| crystal | space group | system | functional | surface energy [J/m²] |
|---|---|---|---|---|
| PtPd2Ge4 | R-3m | (11-20) surface, 7.9 Å film | DFT-PBEsol | 1.10 |